Computed values

| Crystal | Symmetry | System | Functional | Result |
|---|---|---|---|---|
| AgAlTe2 | Amm2 | - | r²SCAN | lattice constant a 8.912 Å; lattice constant b 8.848 Å; lattice constant c 12.64 Å; density 5.197 g/cm³; mean distance to the nearest neighbour 2.649 Å |
| tetragonal Ni-Cu-Zn compound Ni4Cu3Zn | I4/mmm | - | r²SCAN | lattice constant a 3.976 Å; lattice constant c 11.22 Å; density 9.190 g/cm³; mean distance to the nearest neighbour 2.424 Å; shortest distance from Ni to its first shell of neighbours 2.419 Å; longest distance from Ni to its first shell of neighbours 2.439 Å |
| cubic barium hafnium iron oxide Ba2HfFeO6 | Fm-3m | - | GGA-PBEsol | lattice constant a 7.958 Å; density 7.974 g/cm³; mean distance to the nearest neighbour 2.107 Å |
| rhombohedral nickel cobalt gallium oxide Ni2CoGaO6 | R3 | +2% (0001) biaxial strain | r²SCAN | lattice constant a 4.963 Å; lattice constant c 13.00 Å; density 6.146 g/cm³; mean distance to the nearest neighbour 1.917 Å; shortest distance from Ni to its first shell of neighbours 1.899 Å; longest distance from Ni to its first shell of neighbours 2.076 Å |